formula	symmetry	functional	plasma frequency [eV]	rms Fermi velocity [×10⁵ m/s]	resistivity times mean free path [×10⁻¹⁶ Ω m²]
IrMgRh6	Fm-3m, #225	r2SCAN meta-GGA	7.46	5.90	5.53